DFT results

## YInTe2Cl2 (space group Pc)
PET-OMat-S+D3(BJ) (machine-learned potential) results
compression modulus: 15 GPa